formula	space group	case	method	remark	result
Bi2Mo3O12	No. 14	Bi_i, defect formation energy minimized over growth conditions	r²SCAN with HSE06 band edges	further charges may be stable	formation energy (charge +1, Fermi level at VBM) -0.58 eV
Y2FeIrSi2	No. 115	-	r²SCAN + spin-orbit coupling	-	magnetocrystalline anisotropy coefficient 0.18 MJ/m³
TaPdAu	No. 44	recoil-free γ-ray resonance absorption by gold-197	r2SCAN meta-GGA	-	Au Mössbauer ΔEQ 0.63 mm/s; principal EFG component Vzz at the Au site 5.86 ×10²¹ V/m²; η of the EFG at Au 0.26
half-Heusler TiNiSn	F-43m	-	r²SCAN0	-	formation energy per atom -0.55 eV per atom
Ca8Zn2Ga	No. 8	-	r2SCAN meta-GGA	-	principal EFG component Vzz at the Zn site -1.28 ×10²¹ V/m²; η of the EFG at Zn 0.76; unsigned quadrupole coupling constant (QCC) of Zn 3.78 MHz; highest-frequency Zn NQR line 1.04 MHz; principal EFG component Vzz at the Ga site 6.95 ×10²¹ V/m²; η of the EFG at Ga 0.12
Hf6IrN	No. 2	recoil-free γ-ray resonance absorption by iridium-193	r2SCAN meta-GGA	-	Ir Mössbauer ΔEQ 3.51 mm/s; principal EFG component Vzz at the Ir site 22.4 ×10²¹ V/m²; η of the EFG at Ir 0.31
Y3CuO6	No. 2	Y_Cu, Δμ from equilibrium with the host's decomposition products	r²SCAN with HSE06 band edges	-	formation energy (charge 0, Fermi level at VBM) 1.09 eV
PtAuGa2	No. 12	-	r2SCAN meta-GGA	-	principal EFG component Vzz at the Pt site -22.6 ×10²¹ V/m²; η of the EFG at Pt 0.08; principal EFG component Vzz at the Au site -35.2 ×10²¹ V/m²; η of the EFG at Au 0.04; unsigned quadrupole coupling constant (QCC) of Au 466 MHz; highest-frequency Au NQR line 233 MHz
AuSO4	No. 2	at T = 300 K	r²SCAN+rVV10	-	κph 2.6 W/(m·K); κ_lat without phonon-isotope scattering 2.6 W/(m·K); lattice thermal conductivity at a crystallite size of 100 nm 2.1 W/(m·K); phononic thermal diffusivity 1.3 mm²/s; heat-capacity-weighted phonon–phonon linewidth in per cent of frequency 2.2
Rb2K2IrO4	No. 12	recoil-free γ-ray resonance absorption by iridium-193	r2SCAN meta-GGA	-	Ir Mössbauer ΔEQ 8.40 mm/s; principal EFG component Vzz at the Ir site 54.5 ×10²¹ V/m²; η of the EFG at Ir 0.01
Ti3Fe4Si4	No. 71	-	r²SCAN + spin-orbit coupling	-	magnetocrystalline anisotropy coefficient 0.11 MJ/m³; E_MAE 0.025 meV per magnetic atom
rhombohedral perovskite LaAlO3	-	nearest-neighbor Sr_La–Vac_Al pair	r2SCAN meta-GGA	the host may rearrange around Sr_La–v_Al(0); a level of Sr_La–v_Al may be missing	metastable trap level Et − Ev (−1/0) 0.58 eV